DFT results

crystal & space group & system & method & result \\
\hline
tetragonal TiGe$_{2}$ & I4/mmm, #139 & - & DFT (r2SCAN) & density of states N(E) averaged over approximately E$_{F}$ ± 0.2 eV 0.860 states/eV per atom; mean carrier speed at the Fermi energy 4.626 10⁵ m/s \\
orthorhombic CoPt$_{3}$Ni$_{2}$Si$_{3}$ & Imm2, #44 & +0.5% strain applied along the [001] axis & HISS & V/N 13.1 Å³ per atom \\
D03 Cu$_{3}$Sn & - & at 12 GPa & AM05 & density of states N(E) averaged over approximately E$_{F}$ ± 0.2 eV 0.195 states/eV per atom; mean carrier speed at the Fermi energy 12.96 10⁵ m/s \\
tetragonal Th$_{2}$FeSnN$_{2}$As$_{2}$ & P$\bar{4}$m2, #115 & - & DFT (PBEsol) & reflectance at 589 nm 43.23 %; n at 589 nm 4.232; extinction coefficient κ (λ = 589 nm) 1.563; n at 193 nm 1.264; extinction coefficient κ (λ = 193 nm) 2.389 \\